BaIrPtGe<sub>2</sub> (space group I-4m2, tetragonal) by r2SCAN meta-GGA -> average volume per atom 22.0 Å³/atom
ordered K<sub>0.5</sub>Na<sub>0.5</sub>SH (space group C2/m, monoclinic) by r²SCAN+rVV10 shifted to the HSE06 gap -> refractive index along the c axis at 589 nm 1.79, refractive index along the b axis at 589 nm 1.81, a-axis refractive index at 589 nm 1.84